compound	symmetry	case	method	remark	isotropic hyperfine coupling constant of ⁶⁷Zn [MHz]	b(⁶⁷Zn) (hyperfine convention A∥ = a + 2b) [MHz]
wurtzite ZnO	P63mc	Cu on Zn's site next to N on O's site, charge +2, spin 1, about Cs symmetry, nucleus: Zn with 4 O at 1.92 to 2.11 Å, 2.72 Å from the atom with the most spin, mean of 2 alike	HSE06	the isotropic part lacks core polarization	2.39	0.63
InGaZnO4 (indium gallium zinc oxide)	P2/m, #10	Pt_{Ga}, Ga and Zn ordered in rows, charge +2, spin 1/2, about C1 symmetry, nucleus: Zn with 4 O at 1.94 to 2.10 Å, 3.51 Å from the atom with the most spin	r2SCAN on HSE06 geometries	the isotropic part lacks core polarization	-1.66	2.04